Computed values

According to r²SCAN, intermetallic ScTi2MnRu4 [I41/amd, #141] has an average volume per atom of 15 Å3/atom. At the r²SCAN level, NiCr(PO4)2 [C2/m] shows an average volume per atom of 10 Å3/atom.